[DFT-LDA] ZrO2 in the polar orthorhombic Pca2_1 structure with Y replacing 6.25% and Ce replacing 3.12% of the cations, charge-balanced by vacancies on 1.56% of the O sites, zero external stress, one Zr29Y2CeO63 SQS supercell, one domain, index 1 for the long axis and 3 for the polar axis, pointing along P relative to fluorite (remark: not checked against measurements): stiffness matrix element C11 = 374 GPa, stiffness matrix element C22 = 383 GPa, stiffness matrix element C33 = 375 GPa, stiffness matrix element C23 = 134 GPa, stiffness matrix element C13 = 133 GPa, stiffness matrix element C12 = 161 GPa
[r²SCAN ΔSCF] amorphous In-Ga-Zn oxide (In:Ga:Zn = 1:4:1), O atom (of those within 4 Å) whose 1s level changes most at an O vacancy (charge +2) (remark: not checked against measurements; a learned potential made the glass; some sites include a lasting rearrangement of the glass): 1σ of the O 1s CLS (N = 8 sites) = 0.59 eV
[DFT (r2SCAN)] amorphous In-Ga-Zn oxide (In:Ga:Zn = 3:1:2), O atom (bonded to 2 In, 1 Ga and 1 Zn; 3.29 Å from the defect) at an O vacancy (charge 0; the missing O was bonded to 2 In and 1 Ga; nearest metals In at 1.7 Å, In at 2.3 Å, Ga at 2.4 Å, Ga at 3.1 Å and Zn at 3.5 Å) (remark: not checked against measurements; a learned potential made the glass; it may ionize in a larger cell; with the core hole its sign may differ): O 1s BE shift (initial state only) vs. mean O BE of the defect-free film = 0.57 eV, initial-state O 1s core-level shift (CLS) from the same atom's binding energy in the pristine structure = 0.07 eV
[r²SCAN molecular dynamics] hydrogen-terminated silicon (111) surface (one H per topmost atom) after replacing 0.9 hydrogen atoms per square nanometer with chlorine, recoil ejection of SiCl from the surface, COM kick to SiCl along the outward normal, E_recoil = 9.622 eV, 3 Si-Si bonds to slab, group's Si at depth 2.09 Å from topmost atom, A_cell = 1.15 nm², T = 0 K, one run: maximum retarding force on the recoiling SiCl fragment = 4.88 eV/Å, SiCl height relative to its initial position at maximum force = 1.18 Å, off-normal angle of the SiCl trajectory as it gets clear of the surface = 1 deg, surface-parallel component of the SiCl translational energy at escape = 0.00 eV, KE_rot + KE_vib of SiCl as it clears the surface = 0.36 eV, total kinetic energy of the slab atoms at the moment the SiCl comes clear = 1.40 eV
[r²SCAN+rVV10] clean Ru(0001), reaction C6H17N2Si* + H2O → SiMe2(NMe2)2 + OH* at a full inhibitor layer of bis(dimethylamino)dimethylsilane (bound by SiMe2(NMe2)2 → SiC6H17N2* + ½ H2; 1.9 per nm²), supercell area of 1.57 nm² (remark: this method missed its lab check on layers' densities and losses; the reference surface relaxed to a lower form): surface reaction barrier starting from the adsorbed state = 0.84 eV, TS energy relative to separated reactants = 0.38 eV, final-state energy with products adsorbed, relative to reactants at infinite separation = -0.20 eV, reaction energy including product desorption, relative to the separated reactants = 0.78 eV, energy required to desorb the gaseous product = 0.98 eV
[r²SCAN ΔSCF on HSE06 geometries] Al2O3 on (001)-oriented Si, O atom (bonded to 3 Al at 1.76 to 1.85 Å; 6.7 Å into the amorphous Al2O3 from the interface) in a stack (remark: atoms' shifts narrowly missed their lab check; one small model of the interface): O 1s binding energy shift relative to the average inside the amorphous Al2O3 = 0.16 eV
[r²SCAN+rVV10//rev-vdW-DF2] SiH_ads → H_ads + Si_ads on Si-precovered Mo(110), with 14.3 × 10^14 Si atoms/cm² already on the surface, A = 1.12 nm² (remark: the same calculation in rev-vdW-DF2 missed its lab check on clean surfaces' barriers; the surface itself rearranges): forward activation barrier from the adsorbed reactant = 0.38 eV, ΔETS relative to the clean surface (gas-phase reference for both) = 1.20 eV
[hybrid DFT (HSE06)] monoclinic ZrO2 (space group P21/c), Sb on Zr's site, charge 0, spin 1/2, about C1 symmetry, nucleus: O with 3 Zr at 2.15 to 2.27 Å and 1 Sb at 2.28 Å, 2.28 Å from the atom with the most spin (remark: this charge is never the stable one): ¹⁷O isotropic hyperfine coupling constant = -45.7 MHz, anisotropic part b of the ¹⁷O hyperfine interaction (A∥ = a_iso + 2b) = -8.99 MHz, quadrupolar coupling constant χ of oxygen-17 = -2.51 MHz, asymmetry parameter η = 0.20, Voronoi spin population of the atom = 0.063 electrons, local s-channel spin population (PAW-sphere projection) = 0.005 electrons
[HISS] O_i in low-density a-InGaZnO4 (ρ = 5.53 g/cm³), site hosting a peroxide anion at net defect charge 0, cation–O distances 1.91 Å (Ga) and 2.02 Å (Zn) for one atom, 1.90 Å (Zn) and 2.20 Å (In) for the other (remark: a learned potential made the glass; not checked against measurements, and a related check on crystals missed; a single hole may be bound too weakly; one site in one model; includes a lasting rearrangement of the glass; a lower form of another sort isn't counted): Ec − ε(-/0) = 1.01 eV, Ec − ε(2-/-) = 2.00 eV, ε(-/0) − Ev = 2.49 eV, ε(2-/-) − Ev = 1.50 eV
[DFT (r2SCAN)] Σ3 asymmetric tilt GB in fcc Ag, (110) plane of one grain facing (114) of the other, tilt axis [1-10] (remark: not checked against measurements): separation work = 1.85 J m⁻²
[hybrid DFT (HSE06)] ordered Hf0.5Zr0.5O2 (space group P2_1), substitutional arsenic on the oxygen site, ordered alloy structure, 2a position with a local environment of 2 Zr, 1 Hf and 1 O, site–neighbour distances averaging 2.21 Å (remark: a charge may not be stable; not checked against measurements): zero-phonon line for hole capture in charge state -1 = 3.32 eV, Franck-Condon shift dFC for capture of a hole by a center of charge -1 = 0.90 eV, mean phonon energy Eph for capture of a hole by the -1 charge state = 60 meV, lower-bound estimate of the Huang–Rhys parameter S for hole trapping in charge state -1 = 15.1, classical NMP hole-capture barrier (initial charge state -1) = 1.63 eV, luminescence peak if a centre of charge -1 captures a hole radiatively = 2.42 eV
[PBEsol ΔSCF on HSE06 geometries] HfO2/SiO2 bilayer on (001)-oriented Si0.75Ge0.25 epitaxially strained to the Si lattice, O atom (bonded to 2 Si at 1.60 to 1.68 Å with an angle of 147°; 2.6 Å from the defect's centre; at the Si0.75Ge0.25/SiO2 interface at the channel's upper face) at interstitial H (charge +1; 0.9 Å into the Si0.75Ge0.25 from the Si0.75Ge0.25/SiO2 interface at the channel's upper face) in a stack (remark: atoms' shifts narrowly missed their lab check; one small model of the interface; the alloy is an ordered stand-in; a final state kept from drawing electrons into an empty level): O 1s binding energy shift with respect to the same atom without the defect = 0.83 eV, initial-state component of the O 1s CLS vs. the same atom in the defect-free cell = 0.80 eV, O 1s ΔBE, final-state part (with defect minus without, same atom) = 0.03 eV
[hybrid DFT (HSE06)] nitrogen incorporated in place of oxygen in an amorphous Ga-Zn-O network (Ga-to-Zn ratio of 2 to 1), on a threefold-coordinated O site with Ga (1.84, 1.88 Å) and Zn (1.96 Å) neighbors in the pristine host (remark: a learned potential made the glass; not checked against measurements, and a related check on crystals missed; one site in one model): ε(-/+) − Ev = 1.26 eV
[transition-state theory on r²SCAN+rVV10] a-HfO2 with a surface OH coverage of 6.7 per nm², reaction C2H3O2* + H2 → AcOH + H* at a full inhibitor layer of acetic acid (bound by AcOH + OH* → C2H3O2* + H2O; 6.7 per nm²), in-plane cell area 1.19 nm², pressure of the gas 10 Pa (remark: this method missed its lab check on layers' densities and losses; an approximate top, which may be no true saddle; an unconfirmed saddle; one patch of a glass that a learned potential made; the loss may only thin the layer; with estimated vibrations): common logarithm of the net per-site reaction rate in s⁻¹ at 150 °C, competition from other reactions ignored = -23.0, common logarithm of the net per-site reaction rate in s⁻¹ at 250 °C, competition from other reactions ignored = -17.1, common logarithm of the net per-site reaction rate in s⁻¹ at 350 °C, competition from other reactions ignored = -13.3, common logarithm of the net per-site reaction rate in s⁻¹ at 450 °C, competition from other reactions ignored = -10.7
[LAK on r²SCAN geometries] β-Ga2O3 (C2/m) with Cl on 2.78% of the O sites (1.6×10²¹ cm⁻³), periodic array of neutral dopants, site beside 3 Ga (1 of them tetrahedral), at the undoped r2SCAN lattice, site symmetry m, no spin-orbit coupling (remark: the same calculation in HSE06 missed its lab check): a-axis optical mass m*_opt (undoped host, rigid bands, same electron concentration) = 0.498 m0, rigid-band optical effective mass of the undoped host along the b axis at the same electron density = 0.478 m0, c*-axis optical effective mass of the pure host with the Fermi level rigidly shifted to give the same electron density = 0.475 m0
[ωB97X-D3(BJ)] the transition state of the gas-phase ligand exchange Rh(C2H4)2(acac) + AlH3 → RhH(C2H4)2 + AlH2(acac), singlet path, step 2 of 2; acac: acetylacetonate: imaginary-mode wavenumber (magnitude) = 69 cm-1, r(Rh–Al) for the extra bond linking the two reactants = 2.44 Å, Mayer bond order of the additional Rh–Al bond between the two reactants = 0.48, r(Rh–H) for the extra bond linking the two reactants = 1.75 Å, Mayer bond order of the additional Rh–H bond between the two reactants = 0.36, net Hirshfeld charge on the first reactant moiety = -0.05 e
[scalar-relativistic PBE0] single gas-phase pair of neutral C and Sr atoms, most stable electronic state found, E = 0 for the dissociated atoms (remark: not checked against measurements): interaction energy at a separation of 0.4 Å = 953.4 eV, interaction energy at a separation of 0.45 Å = 691.0 eV, interaction energy at a separation of 0.5 Å = 513.6 eV, interaction energy at a separation of 0.6 Å = 301.7 eV, interaction energy at a separation of 0.7 Å = 184.7 eV, interaction energy at a separation of 0.8 Å = 112.8 eV
[HSE06 on r²SCAN geometries] amorphous Ga2O3, O atom (bonded to 3 Ga; 2.62 Å from the defect) at interstitial H (charge +1; as a hydroxyl; nearest metals Ga at 2.5 Å, Ga at 2.6 Å, Ga at 2.9 Å, Ga at 3.0 Å and Ga at 3.3 Å) (remark: such values missed their lab check; a learned potential made the glass): ¹⁷O NMR quadrupolar coupling parameter C_Q = 5.64 MHz
[B2GP-PLYP-D3(BJ)//ωB97X-D3(BJ)] dissociative ionization of gas-phase SiHFI2 by electron impact to give SiHFI⁺ + I + 2e⁻ (remark: not checked against measurements): 0 K thermochemical threshold energy = 10.82 eV
[rev-vdW-DF2] reaction Ta((CH3)3CN)(N(CH3)2)(NH)* → Ta((CH3)3CN)(N(CH3)2)N* + H* on N-terminated ε-TaN(10-11): breaking N-H bond distance at the TS = 1.32 Å, ν_imag of the transition state (magnitude, slab frozen) = 1302 cm-1, net charge on the adsorbate at the saddle point (Bader partitioning) = -0.62 e, ZPE difference between transition state and initial state = -0.14 eV
[HSE06-D3(BJ)//r²SCAN+rVV10] methylated amorphous SiO2 (a model of SiOCH), with 2.8 Si-CH3 and 1.4 OH per nm², reaction O-H* + Ru(acac)2(CO)2 → O-Ru(acac)(CO)2* + Hacac (Ru(acac)2(CO)2 = bis(acetylacetonato)dicarbonylruthenium) at a full inhibitor layer of (dimethylamino)trimethylsilane (bound by SiMe3(NMe2) + H* → SiC3H9* + C2H7N; 0.7 per nm²), 1.45 nm² cell (remark: not checked against measurements; one patch of a glass that a learned potential made; the slab may have a lower form): final-state energy with products adsorbed, relative to reactants at infinite separation = 0.21 eV, reaction energy including product desorption, relative to the separated reactants = 1.38 eV
[scalar-relativistic CCSD(T)] single gas-phase pair of neutral Si and Sc atoms, lowest state found, classical two-body scattering using the repulsive portion of V(R), COM collision energy (remark: not checked against measurements): transport cross section at 100 eV = 3.26 Å², transport cross section at 300 eV = 1.85 Å², transport cross section at 1000 eV = 0.800 Å², transport cross section at 3000 eV = 0.352 Å²
[ωB97M-V/SMD//B3LYP-D4 with no outer waters and a literature proton hydration energy] H⁺ release from aqueous [VO(O2)(H2O)4]⁺ to form dissolved [VO(O2)(OH)(H2O)3], ligand, in any protonation state: peroxide (remark: this method missed its lab check; the method's mean absolute error on like measurements is 4.1 log units): pKa (25 °C) = 0.6, standard reaction Gibbs energy at 25 °C = 3.4 kJ mol⁻¹
[B3LYP-D4/C-PCM] the second transition state in the aqueous cleavage of the Ti-N bond of Ti(OH)3-NH2 (a cluster model of the oxidised surface of a nitride of Ti) by H3PO4, 3 further explicit waters, etchant at 1 mol/L, a path on which the metal first binds the new group; at this point: Ti-O forms: d(Ti–N) for the bond to the leaving group = 2.184 Å, abs(ν_imag) = 95 cm-1, bond-forming Ti–O distance = 2.878 Å, angle between the incoming and leaving groups at the reaction center = 85 deg